Calculated properties

[DFT-HSE06] Li2CdSn [F-43m]: calculated VBM–CBM gap = 0.00 eV
[DFT-HSE06] PdSiS3 [C2/m], -2.25% uniaxial strain along [010], other dimensions held: calculated VBM–CBM gap = 2.28 eV
[DFT-PBEsol] defect chalcopyrite zinc aluminum telluride: calculated VBM–CBM gap = 1.55 eV
[LDA+U] ZnMoO4 [P2/c]: calculated VBM–CBM gap = 2.70 eV; vs measured: band gap 3.22 eV (wolframite)
[WC] Pd2B [C2/m], on the lattice of Ni2B: calculated VBM–CBM gap = 0.00 eV
[r²SCAN+D3(BJ)] RbNaMgO2 [C2/c], at 10 GPa: calculated VBM–CBM gap = 4.22 eV
[DFT-HSE06] Cd2Mg2STe3 [P3m1]: calculated VBM–CBM gap = 1.94 eV
[r²SCAN+D3(BJ)] HfPtSSe3 [P3m1]: calculated VBM–CBM gap = 0.54 eV
[DFT-HSE06] CuInS2 [P-4m2], on the lattice of CuInSe2: calculated VBM–CBM gap = 0.81 eV; vs measured: unstrained CuInS2 (chalcopyrite, I-42d): band gap 1.53 eV
[DFT-PBEsol] α′-Ag3In, -0.5% uniaxial strain along [111]: calculated VBM–CBM gap = 0.00 eV
[DFT (LDA)] Sc2RuIn [P4/mmm]: calculated VBM–CBM gap = 0.00 eV
[r²SCAN+SOC] InGaAlPAs2 [Cm]: calculated VBM–CBM gap = 1.41 eV
[DFT-HSE06] Pt4Si5Ge3 [P-43m]: calculated VBM–CBM gap = 0.00 eV
[PBEsol+DMFT] ScHf3Nb2 [P-62m]: calculated VBM–CBM gap = 0.00 eV
[HISS+SOC] La3SbBiAs [C2/c], at 2 GPa: calculated VBM–CBM gap = 0.00 eV
[HSE12s] HfTaW2Si2 [Fmm2]: calculated VBM–CBM gap = 0.00 eV